First-principles data

r²SCAN+rVV10 gives a freestanding sheet of BiSbSeTe2 (parallel-stacked bilayer, Te on top of Se) a calculated VBM–CBM gap of 0.7 eV.

DFT (PBE) predicts that HfWN2 (No. 187) has a density of states within about 0.4 eV of the Fermi energy of 0.188 states/eV per atom.

PET-OMAD-S+D3(BJ) (machine-learned potential) gives HfSnCl8 (No. 3) (periodic 1/1 multilayer) a cell volume per atom of 25 Å^3/atom.

DFT (PBE) predicts that BaSrZrSnO6 (No. 25) (periodic 2/2 multilayer) has an average bond length from Sn to its 6 closest atoms of 2.083 angstrom.